Compound & Symmetry & Case & Theory & Remark & Ionization potential (IP) [eV] \\
\hline
orthorhombic magnesium germanium nitride(0 1 0) slab & - & slab thickness = 6.6 Å & PBE+D3 & - & 5.24 \\
HfTiO4 & Pmc21 & (110) surface, 7.1 Å film & DFT-LDA & - & 7.87 \\
SiCO4 & Cc & (010) surface, 3.9 Å film & DFT (PBE) & - & 8.17 \\
antimony trisulfide & R3̄m & freestanding sheet, 3 layers thick & SCAN & - & 5.64 \\
SnSi₅(0 1 0) slab & Imm2 & film thickness: 11.9 Å, termination: H & r2SCAN+rVV10 & - & 4.40 \\
GaAl4P4As & R3m & (11-20) surface, 7.8 Å film & DFT-LDA & - & 5.76 \\
PbBrI & P3m1 & freestanding sheet, 4 layers thick & SCAN & doubtful & 7.14 \\
Ga₄TeSeS₂ & - & freestanding sheet & DFT-LDA & doubtful & 5.56 \\
AlSc₂YN₄(112̄0) slab & R3m & slab thickness = 6.4 Å & DFT (PBE) & - & 3.49 \\
arsenic triiodide & P3̄1m & freestanding sheet, 2 layers thick & HSE06+D3(BJ) & - & 6.61 \\
PbYPSe(1 1 0) slab & P4/mmm & slab thickness = 5.9 Å & DFT (PBE) & - & 3.49 \\
Zn₄MgO₅(1 0 0) slab & C2/m & slab thickness = 13.0 Å & r2SCAN+D4 & - & 4.84 \\
In₂AsSb(112̄0) slab & R3m & slab thickness = 6.7 Å & DFT (PBEsol) & - & 4.77 \\
PtSnS₂Se₂ & C2/m & freestanding sheet, 1 layer thick & r2SCAN+rVV10 & - & 5.75 \\
Ga₂SeS & P3m1 & freestanding sheet, 3 layers thick & optB88-vdW & doubtful & 5.72 \\
cesium hexafluorosilicate(1 1 0) slab & Fm3̄m & slab thickness = 9.4 Å & r2SCAN+rVV10 & - & 8.26 \\
tantalum pentoxide(0 1 0) slab & Cmmm & slab thickness = 19.5 Å & DFT (PBEsol) & - & 5.64 \\
platinum disulfide & P3̄m1 & freestanding sheet, 3 layers thick & DFT (PBEsol) & - & 5.50 \\
AlBr3 & C2/m & sheet, 1 layer & PBEsol+D3(BJ) & - & 6.69 \\
ZrOSe(0 0 1) slab & P2₁3 & slab thickness = 5.8 Å & DFT (PBEsol) & - & 5.27 \\
zinc metastannate(1 0 0) slab & C2/m & slab thickness = 12.6 Å & r2SCAN meta-GGA & - & 6.43 \\
vacancy-ordered double perovskite Cs2SnBr6 & Fm-3m & (111) surface, 18.7 Å film & HSE06@PBE & - & 7.07 \\
Al₂GaN₃(112̄0) slab & P3̄m1 & slab thickness = 8.7 Å & HSE06@PBE & - & 5.52 \\
AlInZnO₄(112̄0) slab & R3m & slab thickness = 6.6 Å & r2SCAN+D3(BJ) & - & 6.45 \\